{"compound": "amorphous In-Zn oxide (In:Zn = 1:2)", "system": "O atom (bonded to 2 In and 1 Zn; to 3 In and 1 Zn without the defect; 3.00 Å from the defect) at an O vacancy holding one H (charge +1; as H on metal; the missing O was bonded to 1 In and 3 Zn; nearest metals Zn at 1.9 Å, Zn at 1.9 Å, In at 2.4 Å, Zn at 2.8 Å and In at 3.0 Å)", "method": "HSE06 on r2SCAN geometries", "remark": "such values missed their lab check; a learned potential made the glass; includes a lasting rearrangement of the glass", "oxygen-17 quadrupolar coupling C_Q [MHz]": -3.73}